With LAK on r²SCAN geometries, we obtain for an O atom (bonded to 1 In, 1 Ga and 2 Zn at 1.84 to 2.36 Å) in amorphous InGaZnO₄ cooled from the melt at 3 K/ps (defect-free, quenched sample 4) (remark: such values missed their lab check; a learned potential made the glass) a ¹⁷O quadrupole coupling constant (C_Q) of -3.67 MHz.